First-principles data

Compound; Space group; Case; Theory; Result
TaVIr10; Imm2; +3.6% biaxial strain in (001), no Poisson relaxation; DFT-r2SCAN; "density of electronic states g(E) within roughly 0.4 eV on either side of the Fermi level 0.934 states/eV per atom; strain energy per atom 85.37 meV atom⁻¹; mean in-plane normal stress in the tension-positive convention 23.84 GPa"
Ag3CuBr8; R-3m; P = 4 GPa; DFT-r2SCAN; density of electronic states g(E) within roughly 0.4 eV on either side of the Fermi level 0.756 states/eV per atom
Zr2Fe2GeSb; I-42d; spin-restricted; LAK; density of electronic states g(E) within roughly 0.4 eV on either side of the Fermi level 1.330 states/eV per atom
Ta7Pt6; R-3m; -; vdW-DF3-opt1; density of electronic states g(E) within roughly 0.4 eV on either side of the Fermi level 0.731 states/eV per atom
UIrSi; Pnma; +1.5% biaxial strain in (001), no Poisson relaxation; DFT-r2SCAN; "density of electronic states g(E) within roughly 0.4 eV on either side of the Fermi level 0.989 states/eV per atom; spin polarization around the Fermi energy 31.27 %; largest atomic spin magnetic moment 1.933 μB"
Ti2VCN2; I4mm; P = 8 GPa; DFT-HSE06; density of electronic states g(E) within roughly 0.4 eV on either side of the Fermi level 0.333 states/eV per atom
YRu3AlSn; P63/mmc; -; optPBE-vdW; "density of electronic states g(E) within roughly 0.4 eV on either side of the Fermi level 1.172 states/eV per atom; E − E(P-6m2 ordering) 24.23 meV atom⁻¹"
Ga2Sb4N3P3; P3m1; -; DFT (LDA); density of electronic states g(E) within roughly 0.4 eV on either side of the Fermi level 0.366 states/eV per atom
Gd3TiO; P-4m2; -; DFT-r2SCAN; "density of electronic states g(E) within roughly 0.4 eV on either side of the Fermi level 0.926 states/eV per atom; spin polarization around the Fermi energy 5.06 %; largest atomic spin magnetic moment 7.159 μB"
Ba3ScBi2O9; P-3m1; -; AM05; density of electronic states g(E) within roughly 0.4 eV on either side of the Fermi level 0.107 states/eV per atom
CrPt5P; P4/mmm; spins ferromagnetic; r2SCAN-L; "density of electronic states g(E) within roughly 0.4 eV on either side of the Fermi level 0.693 states/eV per atom; spin polarization around the Fermi energy 67.29 %; largest atomic spin magnetic moment 3.205 μB"
U2Fe3Si; P63/mmc; -; DFT (LDA); density of electronic states g(E) within roughly 0.4 eV on either side of the Fermi level 1.482 states/eV per atom